Calculations on Ta_6 cluster on clean Si-Co-Si-trilayer-terminated CoSi2(111) with r2SCAN+rVV10 (remark: this method missed its lab check; reactions weren't searched for, so a lower one may exist) yield an energy of a form that breaks surface bonds, relative to the lowest intact form of 0.05 eV.
With r2SCAN+rVV10, we obtain for ruthenium cluster (n = 5) on a monolayer MoTe2 support (remark: this method missed its lab check; reactions weren't searched for, so a lower one may exist) an energy of a form that breaks surface bonds, relative to the lowest intact form of -8.38 eV.